Calculated properties

Compound; Case; Method; Remark; Result
amorphous In-Zn oxide (In:Zn = 1:2); "In atom (bonded to 5 O; 3.12 Å from the defect) at interstitial H (charge -1; as a hydroxyl; nearest metals Zn at 2.5 Å, Zn at 2.5 Å, In at 2.7 Å, In at 2.9 Å and Zn at 3.0 Å)"; r2SCAN; "such values missed their lab check, which had only other elements; a learned potential made the glass; it may ionize in a larger cell; metals trap two of the electrons, and in HSE06 such forms are almost never as stable as charge +1; includes a lasting rearrangement of the glass"; "¹¹⁵In quadrupolar coupling constant C_Q -115 MHz; EFG asymmetry parameter η 0.59"
amorphous InZnO_x (In/Zn = 1/1); "In atom (bonded to 5 O; 3.75 Å from the defect) at an O vacancy holding one H (charge +1; as H on metal; the missing O was bonded to 1 In and 3 Zn; nearest metals In at 1.8 Å, Zn at 2.1 Å, Zn at 2.3 Å, Zn at 3.1 Å and Zn at 3.3 Å)"; HSE06 on r2SCAN geometries; "such values missed their lab check, which had only other elements; a learned potential made the glass; includes a lasting rearrangement of the glass"; ¹¹⁵In quadrupolar coupling constant C_Q -90 MHz